DFT results

formula	space group	theory	result
Cu9Ag	Cmmm	r2SCAN	nearest neighbours (Cu–Cu) 2.51 Å; nearest neighbours (Cu–Ag) 2.58 Å
Rb2LiPbCl5	Cmc21	r2SCAN+rVV10	nearest neighbours (Li–Cl) 2.28 Å; nearest neighbours (Pb–Cl) 2.74 Å; nearest neighbours (Rb–Cl) 3.19 Å
Ba2Ni3Al9	C2/c	r2SCAN	nearest neighbours (Ni–Al) 2.54 Å; nearest neighbours (Ba–Al) 3.09 Å
PbSiSe3	C2/m	r2SCAN+rVV10	nearest neighbours (Si–Se) 2.22 Å; nearest neighbours (Pb–Se) 2.90 Å
C7H8N2O4S	P-1	r2SCAN+rVV10	nearest neighbours (H–N) 1.02 Å; nearest neighbours (C–H) 1.08 Å; nearest neighbours (O–N) 1.23 Å; nearest neighbours (C–C) 1.39 Å; nearest neighbours (O–S) 1.44 Å
C14H22O8P2S2	P-1	r2SCAN+rVV10	nearest neighbours (H–O) 1.02 Å; nearest neighbours (C–H) 1.08 Å; nearest neighbours (C–C) 1.37 Å; nearest neighbours (P–O) 1.50 Å; nearest neighbours (O–S) 1.53 Å
MgCu5	P-62m	r2SCAN	nearest neighbours (Cu–Cu) 2.52 Å; nearest neighbours (Mg–Cu) 2.62 Å
Pd2Pt6In	C2/m	r2SCAN	nearest neighbours (Pd–In) 2.76 Å; nearest neighbours (Pt–Pt) 2.76 Å
Y7Fe2Te2	Imm2	r2SCAN	nearest neighbours (Y–Fe) 2.84 Å; nearest neighbours (Y–Te) 3.16 Å
BaAcO2Br	I4mm	r2SCAN+rVV10	nearest neighbours (Ac–O) 2.39 Å; nearest neighbours (Ba–O) 2.55 Å; nearest neighbours (Ac–Br) 3.70 Å
CaLaAl4	F-43m	r2SCAN	nearest neighbours (Al–Al) 2.84 Å; nearest neighbours (Ca–Al) 3.34 Å; nearest neighbours (La–Al) 3.34 Å
C10H4O4Pb	P-1	r2SCAN+rVV10	nearest neighbours (H–C) 1.07 Å; nearest neighbours (C–C) 1.21 Å; nearest neighbours (C–O) 1.25 Å; nearest neighbours (Pb–O) 2.37 Å
ScCr2B6	Immm	r2SCAN	nearest neighbours (B–B) 1.71 Å; nearest neighbours (Cr–B) 2.07 Å; nearest neighbours (Sc–B) 2.70 Å
LiY2IrO6	P21/c	r2SCAN	nearest neighbours (Ir–O) 1.93 Å; nearest neighbours (Li–O) 2.04 Å; nearest neighbours (Y–O) 2.23 Å
Cs2BiBr5	Pnma	r2SCAN+rVV10	nearest neighbours (Bi–Br) 2.84 Å; nearest neighbours (Cs–Br) 3.53 Å
Ca8Mg2Pt	C2/m	r2SCAN	nearest neighbours (Ca–Pt) 2.84 Å; nearest neighbours (Ca–Mg) 3.39 Å
CaYPd	I4mm	r2SCAN	nearest neighbours (Y–Pd) 2.92 Å; nearest neighbours (Ca–Pd) 3.15 Å
Li2S	Pnma	r2SCAN	nearest neighbours (Li–S) 2.40 Å
Ni4GaSn	Pmc21	r2SCAN	nearest neighbours (Ni–Ga) 2.37 Å; nearest neighbours (Ni–Sn) 2.53 Å
Fr4ZnAs2	R-3m	r2SCAN+rVV10	nearest neighbours (Zn–As) 2.29 Å; nearest neighbours (Fr–As) 3.63 Å; nearest neighbours (Fr–Zn) 3.81 Å
Sr3Np2PuN6	C2/m	r2SCAN	nearest neighbours (Np–N) 2.33 Å; nearest neighbours (Pu–N) 2.41 Å; nearest neighbours (Sr–N) 2.69 Å
Mg7Rh2In2	Immm	r2SCAN	nearest neighbours (Mg–Rh) 2.67 Å; nearest neighbours (Mg–Mg) 2.83 Å; nearest neighbours (Rh–In) 2.87 Å
C15 Laves phase CeRh2	-	r2SCAN	nearest neighbours (Rh–Rh) 2.67 Å; nearest neighbours (Ce–Rh) 3.13 Å
VSeBr	C2/m	r2SCAN+rVV10	nearest neighbours (V–Se) 2.41 Å; nearest neighbours (V–Br) 2.65 Å